Computed values

Compound; System; Functional; Remark; Result
bare Ge(100), with buckled dimers (p(2×2)); "surface Ge atom (bonded to 2 Ge, and to O of the adsorbate; 0.8 Å below the adsorbate-free surface's top heavy atom) beside reacted N2O (split into N2 (with no bond to the surface) and O (on Ge)), coverage 0.78 per nm²"; r2SCAN ΔSCF on r2SCAN+rVV10 geometries; "a 3p hole stands in for the 3d one; other products may be lower; less sure, as electrons probably drifted into a level that the hole pulls down"; "binding energy Eb of the germanium 3d5/2 level with respect to the vacuum level of the surface without adsorbates (calibrated to one measured line) 34.46 eV; binding energy offset of the germanium 3d5/2 photoemission peak from the substrate's own peak 0.66 eV; final-state term of ΔEB(Ge 3d5/2) relative to the substrate peak -0.03 eV"
Si0.5Ge0.5(100)-(2×1), with one H on each dimer atom; "surface Ge atom (bonded to 2 H and 2 Ge; 0.1 Å above the adsorbate-free surface's top heavy atom) beside intact adsorbed O3, coverage 0.82 per nm²"; HSE06 ΔSCF on r2SCAN+rVV10 geometries; "one random arrangement of the alloy; a 3p hole stands in for the 3d one; at best metastable, as a reacted form is lower; a bond of the surface opens"; "binding energy Eb of the germanium 3d5/2 level with respect to the vacuum level of the surface without adsorbates (calibrated to one measured line) 34.10 eV; binding energy offset of the germanium 3d5/2 photoemission peak from the substrate's own peak 0.41 eV"
bare (111)-oriented copper surface; "Ge atom (in F3Ge; bonded to 3 F, and to Cu of the surface) of reacted GeF4 (split into F3Ge (on Cu) and F (on Cu)), surface coverage 1.14 nm⁻²"; RPBE ΔSCF on r2SCAN+rVV10 geometries; "its lab check passed, but had no case like this; a 3p hole stands in for the 3d one; other products may be lower"; Ge 3d5/2 BE (vs. EF, one-point calibration to experiment) 30.48 eV
bare (111)-oriented iridium surface; "Ge atom (in GeH; bonded to H, and to 3 Ir of the surface) of reacted GeH4 (split into GeH (on Ir) and 3 × H (on Ir)), surface coverage 0.98 nm⁻²"; RPBE ΔSCF on r2SCAN+rVV10 geometries; "its lab check passed, but had no case like this; a 3p hole stands in for the 3d one; other products may be lower"; Ge 3d5/2 BE (vs. EF, one-point calibration to experiment) 29.43 eV
gaseous germanium tetrafluoride (GeF4); Ge atom (bonded to 4 F), isolated molecule; PBEsol ΔSCF on r2SCAN+rVV10 geometries; a 3p hole stands in for the 3d one; "Ge 3d5/2 binding energy (referenced to the vacuum level, calibrated to one measured line) 40.90 eV; Ge 3d5/2 binding energy shift relative to Ge bonded to 4 H in gas-phase GeH4 4.05 eV"
pristine (001) facet of C54-type TiSi2; Ge atom (bonded to 4 H, and to 2 Si and 2 Ti of the surface) of intact adsorbed GeH4, surface coverage 0.64 nm⁻²; PBEsol ΔSCF on r2SCAN+rVV10 geometries; "its lab check passed, but had no case like this; the thin slab distorts; the surface is metastable, as it has a lower form; partly dissociated, with a bond stretched by over 18%; a 3p hole stands in for the 3d one; at best metastable, as a reacted form is lower"; Ge 3d5/2 BE (vs. EF, one-point calibration to experiment) 29.91 eV
Si(100)-(2×1):H with H–Si–Si–H dimers; "Ge atom (in Cl3Ge; bonded to 3 Cl, and to Si of the surface) of reacted GeCl4 (split into Cl3Ge (on Si) and Cl (on Si)), surface coverage 0.85 nm⁻²"; r2SCAN ΔSCF on r2SCAN+rVV10 geometries; "its lab check passed, but had no case like this; a 3p hole stands in for the 3d one; other products may be lower"; binding energy Eb of the germanium 3d5/2 level with respect to the vacuum level of the surface without adsorbates (calibrated to one measured line) 36.00 eV
gaseous bis(bis(trimethylsilyl)amido)germanium (Ge(hmds)2); Ge atom (bonded to 2 N), gas phase, single molecule; PBEsol ΔSCF on r2SCAN+rVV10 geometries; a 3p hole stands in for the 3d one; "Ge 3d5/2 binding energy (referenced to the vacuum level, calibrated to one measured line) 35.56 eV; Ge 3d5/2 binding energy shift relative to Ge bonded to 4 H in gas-phase GeH4 -1.29 eV"
OH-terminated α-cristobalite SiO2(101) bearing 4.9 single Si–OH groups per square nanometer; Ge atom (bonded to 2 H, and to O of the surface) of intact adsorbed GeH2, surface coverage 0.61 nm⁻²; HSE06 ΔSCF on r2SCAN+rVV10 geometries; "its lab check passed, but had no case like this; a 3p hole stands in for the 3d one; at best metastable, as a reacted form is lower"; binding energy Eb of the germanium 3d5/2 level with respect to the vacuum level of the surface without adsorbates (calibrated to one measured line) 35.83 eV
gaseous tetramethoxygermane (Ge(OMe)4); Ge atom (bonded to 4 O), gas phase, single molecule; RPBE ΔSCF on r2SCAN+rVV10 geometries; a 3p hole stands in for the 3d one; "Ge 3d5/2 binding energy (referenced to the vacuum level, calibrated to one measured line) 37.27 eV; Ge 3d5/2 binding energy shift relative to Ge bonded to 4 H in gas-phase GeH4 0.42 eV"
bare (111)-oriented rhodium surface; Ge atom (bonded to 3 Rh of the surface) of reacted GeCl4 (split into Ge (on Rh) and 4 × Cl (on Rh)), surface coverage 1.01 nm⁻²; PBEsol ΔSCF on r2SCAN+rVV10 geometries; "its lab check passed, but had no case like this; a 3p hole stands in for the 3d one; other products may be lower"; Ge 3d5/2 BE (vs. EF, one-point calibration to experiment) 28.65 eV
fluorinated (110) surface of rutile GeO2 with 5.6 terminal and 5.6 bridging F atoms per nm²; "surface Ge atom (bonded to F and 5 O; 1.7 Å below the surface's top heavy atom; one of 6 alike)"; HSE06 ΔSCF on r2SCAN+rVV10 geometries; "its lab check passed, but had no case like this; a 3p hole stands in for the 3d one"; "Ge 3d5/2 binding energy (referenced to the vacuum level, calibrated to one measured line) 39.91 eV; binding energy offset of the germanium 3d5/2 photoemission peak from the substrate's own peak -0.12 eV"
bare W(110); "Ge atom (in GeH; bonded to H, and to 4 W of the surface) of reacted GeH4 (split into GeH (on W) and 3 × H (on W)), coverage 0.88 per nm²"; r2SCAN ΔSCF on r2SCAN+rVV10 geometries; "its lab check passed, but had no case like this; a 3p hole stands in for the 3d one; other products may be lower"; Ge 3d5/2 BE (vs. EF, one-point calibration to experiment) 28.47 eV
Ru(0001), with a quarter layer of O in hcp hollows (2×2); "Ge atom (in Cl2Ge; bonded to 2 Cl, and to O and Ru of the surface) of reacted GeCl4 (split into Cl2Ge (on O and Ru) and 2 × Cl (on Ru)), coverage 0.99 per nm²"; RPBE ΔSCF on r2SCAN+rVV10 geometries; "its lab check passed, but had no case like this; a 3p hole stands in for the 3d one; other products may be lower"; Ge 3d5/2 BE (vs. EF, one-point calibration to experiment) 30.11 eV
O(2×1)/Mo(110) with threefold-hollow adsorption at θ_O = 0.5; Ge atom (bonded to 4 H) of intact adsorbed GeH4, surface coverage 0.89 nm⁻²; RPBE ΔSCF on r2SCAN+rVV10 geometries; "its lab check passed, but had no case like this; a 3p hole stands in for the 3d one; at best metastable, as a reacted form is lower"; Ge 3d5/2 BE (vs. EF, one-point calibration to experiment) 30.23 eV
bare NiAl(110); "Ge atom (in Cl3Ge; bonded to 3 Cl, and to Ni of the surface) of reacted GeCl4 (split into Cl3Ge (on Al and Ni) and Cl (on Al and Ni)), coverage 1.08 per nm²"; r2SCAN ΔSCF on r2SCAN+rVV10 geometries; "its lab check passed, but had no case like this; a 3p hole stands in for the 3d one; other products may be lower"; Ge 3d5/2 BE (vs. EF, one-point calibration to experiment) 30.55 eV